Computed values

compound; space group; theory; remark; energy of mixing from ScGe3 and ScSn3 in the P63/mmc structure [meV/atom]
Ge2ScSn; Cmcm; r²SCAN; doubtful: the cell and its end members may not have kept one structure; 0.546